Simulation summary

[r2SCAN] Na2MnBr2Cl2 in Pmm2 (remark: doubtful): hole mass (harmonic mean over directions) = 1.960 m_e
[r²SCAN+D3(BJ)] Sn3Se2S4 in P-1, sheet, 1 layer (remark: doubtful): hole mass (harmonic mean over directions) = 0.470 m_e
[PBEsol] Ga2Al2PSbAs2 in Pm (remark: doubtful): hole mass (harmonic mean over directions) = 0.324 m_e
[HSE06] Mg2NiPdO6 in R3: hole mass (harmonic mean over directions) = 4.028 m_e, energy of mixing from MgNiO3 and MgPdO3 in the R-3 structure = 8.650 meV/atom
[HSE06] NaScAsPO7 in P1 (remark: doubtful): hole mass (harmonic mean over directions) = 3.239 m_e
[LDA] Zn2AgF5 in Cmcm (remark: doubtful): hole mass (harmonic mean over directions) = 3.468 m_e
[rev-vdW-DF2] SnPb5O8 in P-1 (remark: doubtful): hole mass (harmonic mean over directions) = 2.735 m_e
[PBEsol] SrLaAgSTe2 in Cmcm: hole mass (harmonic mean over directions) = 0.527 m_e, shear modulus (Hill average) = 26.54 GPa, Young's modulus (Hill average) = 66.96 GPa, Poisson's ratio (Hill average) = 0.262, longitudinal speed of sound in a polycrystal = 3.673 km/s